Calculated properties

Bi2O2Te [I4/mmm], +3% shear strain between [100] and [001]; HSE06; calculated band-gap energy: 0.32 eV
NiPtCo$_3$Mn$_5$ [P4mm, no. 99]; LDA (VWN); mean density of states in a window of roughly ±0.2 eV centred on E$_F$: 0.890 states/eV per atom; spin polarisation of the electronic states near the Fermi level: 47.12 %; largest local magnetic moment (spin contribution): 3.187 μ_B